Simulation summary

Calculations on LaLuAl2O6 (P4/mmm) with PBE yield a min. optical phonon freq. at Γ (imag. as negative) of -110.8 1/cm. Calculations on cadmium dichloride (R-3m) (uniaxially strained by -0.75% along [1-100]) with PBE+D3(BJ) yield a min. optical phonon freq. at Γ (imag. as negative) of 126.0 1/cm.